Computed values

crystal & system & theory & remark & adsorption energy of the unreacted molecule (negative = exothermic) [eV] \\
\hline
TiO2 termination of the clean tetragonal SrTiO3(001) surface & etch step *TiF3 + HF(g) → *TiF3-F + H (on 1 O), where F is shared with Ti, Sr and Sr (HF splitting its H-F bond; once the site has reacted with 3 HF), 1.21 nm² slab cell & r²SCAN+rVV10 & not checked against measurements & -1.04 \\